First-principles data

We ran SCAN on Bi substituting for V in HfVTe4 in P2/m (1 in 4) and found that its N(E) within ~0.4 eV of E<sub>F</sub> is 0.455 states/eV per atom, its spin polarization near E<sub>F</sub> is 45.84 %, its net spin magnetisation per cell is 3.458 μ_B and its maximum local spin moment is 1.798 μ_B.

We ran PBEsol on PdNiSi in #8 and found that its N(E) within ~0.4 eV of E<sub>F</sub> is 0.266 states/eV per atom.

We ran r2SCAN on a neutral Al vacancy defect (Vac<sub>Al</sub>) (site 3 of 3) in ordered Al<sub>1.5</sub>Ga<sub>0.5</sub>O<sub>3</sub> in #146 (40-atom simulation cell, with respect to the elemental phases) (remark: doubtful: it includes the strain energy of another functional's geometry) and found that its energy of formation is 13.01 eV.

We ran PBEsol on Mg-site Zn (Zn<sub>Mg</sub>) (site 2 of 3) in MgSi in #2 (1 in every 18 substituted) and found that its cell length a is 4.379 Å, its b lattice parameter is 6.205 Å, its c is 8.930 Å, its mean dopant-site bond length (CN = 6) is 2.748 Å and its volumetric strain based on volume per atom is -0.713 %.

When a (100) slab of Cu<sub>2</sub>GeTe<sub>3</sub> (copper germanium telluride) in #44 (t<sub>film</sub> = 6.4 Å) is calculated with r2SCAN, the electron work function is 5.21 eV.

We ran r²SCAN+D3(BJ) on ordered ZrSe<sub>1.25</sub>S<sub>0.75</sub> in #1 and found that its volume is 22.0 A^3/atom.

We ran PBE+D3(BJ) on a nanosheet of ordered AlTe<sub>0.5</sub>Se<sub>0.5</sub> in #160 (3L) and found that its average nearest-neighbor distance is 2.548 Å, its vertical distance between the top and bottom atoms is 21.58 Å and its mean interlayer spacing ⟨d⟩ is 8.282 Å.

We ran PBE on a neutral Ga-on-Co antisite (Ga<sub>Co</sub>) in full-Heusler Co<sub>2</sub>MnGa (supercell of 32 atoms) (remark: doubtful) and found that its net spin magnetisation per cell is 33.26 μ_B.

When a neutral Ge vacancy in Mg2GeHfO6 in R3 (40-atom cell) is calculated with LDA, the net spin magnetisation per cell is 2.001 μ_B and the maximum local spin moment is 0.475 μ_B.

When the (11-20) surface of wurtzite AgBr in P63mc (17.4 Å film) is calculated with LDA, the E<sub>vac</sub> − E<sub>VBM</sub> is 6.26 eV. In the lab, AgBr (Fm-3m) shows an ionisation energy of 6 eV (photoemission threshold).

When the (100) surface of W3Ge2Si4 in Fmm2 (6.9 Å film) is calculated with PBE, the N(E) within ~0.2 eV of E<sub>F</sub> is 0.621 states/eV per atom.

When Te-site Bi (Bi<sub>Te</sub>) in ordered HfSSe<sub>0.5</sub>Te<sub>0.5</sub> in #156 (1 in every 4 substituted) is calculated with r2SCAN (remark: doubtful: it includes the strain energy of another functional's geometry), the energy of substitution is 1.58 eV.

When TiGeO<sub>4</sub> in #186 is calculated with PBEsol (remark: doubtful), the average nearest-neighbor distance is 1.748 Å, the c is 9.416 Å and the average distance from Ge to its 4 nearest neighbors is 1.738 Å.

When a (11-20) slab of delafossite PtCoO<sub>2</sub> (t<sub>film</sub> = 8.4 Å) is calculated with LDA (remark: doubtful: it includes the strain energy of another functional's geometry), the E<sub>surf</sub> is 2.20 J/m^2.

We ran optB86b-vdW on the (11-20) surface of Si2CGe in R3m (6.9 Å film) and found that its electron work function is 4.59 eV.

We ran LDA on a neutral Zr vacancy defect (Vac<sub>Zr</sub>) in Zr<sub>2</sub>Ir in #140 (supercell of 24 atoms) and found that its N(E) within ~0.4 eV of E<sub>F</sub> is 1.085 states/eV per atom.

When the (110) surface of WMo6 in C2/m (8.6 Å film) is calculated with PBEsol, the electron work function is 4.43 eV.

We ran optB86b-vdW on a neutral Zr-on-Ta antisite (Zr<sub>Ta</sub>) in ZrTaC<sub>2</sub> in #166 (28-atom simulation cell, with respect to the elemental phases) (remark: doubtful: it includes the strain energy of another functional's geometry) and found that its energy of formation is -0.46 eV.

We ran PBEsol on ordered Al<sub>0.5</sub>Ga<sub>1.5</sub>AsN in #42 and found that its average distance from Al to its 2 nearest neighbors is 1.955 Å.

We ran HSE06@PBE on a (100) slab of theta-alumina (t<sub>film</sub> = 17.0 Å) and found that its electron affinity χ is 1.82 eV. Experimentally, Al2O3 (phase not stated) has an electron affinity of 1.35 eV.

We ran MACE-MPA-0 (machine-learned potential) on CoPd in #12 and found that its formation energy per atom is 0.05 eV per atom.

When a neutral Ga vacancy defect (Vac<sub>Ga</sub>) (next to 1 As and 3 P) in ordered Ga<sub>0.6</sub>Al<sub>0.4</sub>P<sub>0.8</sub>As<sub>0.2</sub> in #44 (supercell of 30 atoms) is calculated with LDA (remark: doubtful), the net spin magnetisation per cell is 1.022 μ_B.

When Sr2Ca4SnGeO2 in Cmmm is calculated with r2SCAN (remark: doubtful: it includes the strain energy of another functional's geometry), the formation energy per atom is -1.71 eV per atom.

We ran HSEsol on a (11-20) slab of Zn<sub>3</sub>S<sub>2</sub>Se in #160 (t<sub>film</sub> = 7.7 Å) and found that its electron affinity χ is 3.19 eV.